{"compound": "Cs2TiCl2F4", "space_group": "C2/m", "method": "r²SCAN+rVV10", "density of states effective mass for electrons [m₀]": 29, "conduction-band effective DOS at 300 K [per cm³]": 4e+21, "CB1–CB2 separation [eV]": 0.00, "hole eff. mass [m₀]": 6.1, "effective hole mass for density of states calculations [m₀]": 7.2, "effective density of states in the valence band at 300 K [per cm³]": 4.9e+20}
{"compound": "MnCr2Se3S", "space_group": "Cm", "method": "r2SCAN", "density of states effective mass for electrons [m₀]": 1.6, "conduction-band effective DOS at 300 K [per cm³]": 5.2e+19, "ΔE to next CB (same spin) [eV]": 0.40, "hole eff. mass [m₀]": 1.3, "effective hole mass for density of states calculations [m₀]": 2.3, "effective density of states in the valence band at 300 K [per cm³]": 8.7e+19}
{"compound": "SrEuI2F2", "space_group": "P4mm", "method": "r²SCAN+rVV10", "density of states effective mass for electrons [m₀]": 0.40, "conduction-band effective DOS at 300 K [per cm³]": 6.3e+18, "ΔE to next CB (same spin) [eV]": 0.02, "exchange splitting between the conduction band minima of the two spin channels [eV]": 0.27, "effective hole mass for density of states calculations [m₀]": 27, "effective density of states in the valence band at 300 K [per cm³]": 3.6e+21}
{"compound": "TiP4O12", "space_group": "C2/c", "method": "r2SCAN", "density of states effective mass for electrons [m₀]": 11, "conduction-band effective DOS at 300 K [per cm³]": 9.6e+20, "CB1–CB2 separation [eV]": 0.10, "hole eff. mass [m₀]": 11, "effective hole mass for density of states calculations [m₀]": 7.8, "effective density of states in the valence band at 300 K [per cm³]": 5.5e+20}
{"compound": "MnSbO4", "space_group": "Pbcn", "method": "r²SCAN+U", "density of states effective mass for electrons [m₀]": 1.3, "conduction-band effective DOS at 300 K [per cm³]": 3.7e+19, "ΔE to next CB (same spin) [eV]": 0.31, "exchange splitting between the conduction band minima of the two spin channels [eV]": 1.21, "hole eff. mass [m₀]": 2.9, "effective hole mass for density of states calculations [m₀]": 3.8}